Simulation summary

NaPbAuS2 (space group P2/c); r²SCAN + SOC; valence spin splitting: 0.00 meV; valence spin splitting coefficient α: 0.00 eV Å; conduction spin splitting: 0.00 meV; conduction spin splitting coefficient α: 0.00 eV Å
Ta3Ir4Ga (space group Pmmm); r2SCAN; states at the Fermi level: 0.60 per eV per atom
Pd5AgSb (space group P4/mmm); r2SCAN; plasma frequency: 5.56 eV; rms Fermi velocity: 7.07 ×10⁵ m/s; resistivity times mean free path: 12.3 ×10⁻¹⁶ Ω m²; lowest plasma frequency: 5.25 eV; highest plasma frequency: 6.13 eV; resistivity times mean free path along best axis: 10.9 ×10⁻¹⁶ Ω m²
SrCa5Mg2 (space group Immm); r2SCAN; resistivity times mean free path along worst axis: 21.9 ×10⁻¹⁶ Ω m²; spin polarisation of current: 2 %
LiAgTiF6 (space group P-31c); HSE06; calculated band gap: 4.15 eV
NiAlS2 (space group I2_12_12_1); r2SCAN; electron density of states mass: 3.7 m_e; effective density of conduction states at 300 K: 1.8e+20 per cm³; distance to the next conduction band of its spin: 0.11 eV; distance to the conduction bottom of the other spin: 1.28 eV; hole mass: 1.1 m_e; hole density of states mass: 0.67 m_e
CaYAuZn (space group P4mm); r2SCAN; electrons per atom (filled shells, Y 4d): 2.5; band centre from the Fermi level (filled shells, Y 4d): -2.13 eV; electrons per atom (filled shells, Au 5d): 9.7; band centre from the Fermi level (filled shells, Au 5d): -4.89 eV; electrons per atom (filled shells, Zn 3d): 10; band centre from the Fermi level (filled shells, Zn 3d): -7.22 eV
Nb6MoRu3 (space group P2_1/m); r2SCAN; plasma frequency: 3.68 eV; rms Fermi velocity: 4.63 ×10⁵ m/s; resistivity times mean free path: 18.2 ×10⁻¹⁶ Ω m²; lowest plasma frequency: 3.39 eV; highest plasma frequency: 3.93 eV; resistivity times mean free path along best axis: 15.5 ×10⁻¹⁶ Ω m²
Ag2TeSe4 (space group Pbam); r²SCAN+rVV10; absorption of a small sphere in water (400 to 700 nm): 21 μm²/μm³; absorption of a small sphere in water (700 to 1350 nm): 6.6 μm²/μm³
CsLiO (space group Cmce); r²SCAN+rVV10; electrons per atom (filled shells, Cs 5p): 5.9; band centre from the valence band top (filled shells, Cs 5p): -8.28 eV; electrons per atom (filled shells, O 2p): 5.5; band centre from the valence band top (filled shells, O 2p): -0.59 eV
Fe2Pd5Au2 (space group C2/m); r2SCAN; electrons per atom (filled shells, Fe 3d): 6.4; band centre from the Fermi level (filled shells, Fe 3d): -3.89 eV; electrons per atom (filled shells, Pd 4d): 9.4; band centre from the Fermi level (filled shells, Pd 4d): -2.82 eV; electrons per atom (filled shells, Au 5d): 9.7; band centre from the Fermi level (filled shells, Au 5d): -4.72 eV
CsAuSe4 (space group Cmcm); r²SCAN+rVV10; volume: 34.3 Å³/atom
IrCuAu (space group P4/nmm); r2SCAN; bulk modulus: 199 GPa
Ca2AgRh3O8 (space group R3m); HSE06; sizes of the largest moments within atomic spheres (Rh): 0.50 μB; sizes of the largest moments within atomic spheres (O): 0.24 μB
Rb2Pb3Cl8 (space group C2/m); r²SCAN+rVV10; mean Bader charge (Rb): 0.88 e; mean Bader charge (Pb): 1.33 e; mean Bader charge (Cl): -0.72 e
Sc4IrAg3 (space group P4/mmm); r2SCAN; unscreened plasma energy of free electrons: 5.18 eV; least unscreened plasma energy over polarisations: 5.09 eV; lowest plasmon: 11.53 eV; plasmonic quality −ε1/ε2 at 633 nm: 0.38; sunlight absorbed by an opaque piece: 42 %; daylight through a 10 nm film: 50 %
C34H42Cl2N2 (space group P-1); r²SCAN+rVV10; elastic constant (C11): 20.7 GPa; elastic constant (C12): 6.5 GPa; elastic constant (C13): 5.8 GPa; elastic constant (C22): 21.4 GPa; elastic constant (C23): 7.8 GPa; elastic constant (C33): 23.1 GPa
Ta4Nb4V (space group I4/mmm); r2SCAN; states at the Fermi level: 1.09 per eV per atom
Hf3MnFe2 (space group P4/mmm); r2SCAN; field gradient Vzz (Mn): -0.64 ×10²¹ V/m²; field gradient's asymmetry (Mn): 0.00; quadrupole coupling size (Mn): 5.10 MHz; highest NQR line (Mn): 1.53 MHz; field gradient Vzz (Fe): -0.15 ×10²¹ V/m²; field gradient's asymmetry (Fe): 0.00
ZrCuAs2 (space group P4/nmm); r2SCAN; states at the Fermi level per eV per atom of its element (Zr 4d): 1.09; states at the Fermi level per eV per atom of its element (Cu 3d): 0.080; states at the Fermi level per eV per atom of its element (As 4s): 0.037; states at the Fermi level per eV per atom of its element (As 4p): 0.17
AlB (space group R3m); r2SCAN; mean interband ε2 from 800 to 2500 nm: 38
Cs3RbNa2Bi2 (space group P3m1); r²SCAN+rVV10; electrons per atom (filled shells, Cs 5p): 6.0; band centre from the valence band top (filled shells, Cs 5p): -9.66 eV; electrons per atom (filled shells, Rb 4p): 6.0; band centre from the valence band top (filled shells, Rb 4p): -12.33 eV; electrons per atom (filled shells, Bi 6s): 1.8; band centre from the valence band top (filled shells, Bi 6s): -8.96 eV
NiSeO4·H2O (space group C2/c); r²SCAN+U; bulk over shear modulus: 2.03; longitudinal sound speed: 5.05 km/s; transverse sound speed: 2.76 km/s; mean sound speed: 3.07 km/s; Debye temperature: 420 K; minimum lattice thermal conductivity: 1.2 W/(m K)
MgNiGa2 (space group Cmcm); r2SCAN; electrons per atom (filled shells, Ni 3d): 9.0; band centre from the Fermi level (filled shells, Ni 3d): -2.06 eV; electrons per atom (filled shells, Ga 4s): 1.2; band centre from the Fermi level (filled shells, Ga 4s): -6.63 eV; electrons per atom (filled shells, Ga 4p): 2.6; band centre from the Fermi level (filled shells, Ga 4p): -3.59 eV
Zr2RuAu (space group P4/mmm); r2SCAN; interband ε2 (3 eV): 13; interband ε2 (5 eV): 11
YNpO4(OH)2 (space group P-1); r2SCAN; bulk modulus: 41 GPa
Ti2Ta2Mo (space group C2/m); r2SCAN; interband ε2 (3 eV): 18; interband ε2 (5 eV): 14
MgNi2O4 (space group Cm); HSE06; calculated least direct gap: 1.61 eV
Cu7Ag2Au2 (space group P-1); r2SCAN; mean Bader charge (Cu): 0.14 e; mean Bader charge (Ag): 0.00 e; mean Bader charge (Au): -0.50 e
Sc2PdO (space group C2/m); r2SCAN; interband ε2 (0.5 eV): 41; interband ε2 (0.75 eV): 26; interband ε2 (1 eV): 28; interband ε2 (1.25 eV): 19; interband ε2 (1.5 eV): 13; interband ε2 (2 eV): 9.2
La6Bi3As2Te (space group C2/m); r²SCAN+rVV10; elastic constant (C44): 62.1 GPa; elastic constant (C55): 28.6 GPa; elastic constant (C66): 25.3 GPa; elastic constant (C15): 17.3 GPa; elastic constant (C25): -9.1 GPa; elastic constant (C35): -7.3 GPa
C7H14N4O3 (space group P-1); r²SCAN+rVV10; energy above hull: 80 meV/atom; cohesive energy: 4.51 eV/atom; density: 1.49 g/cm³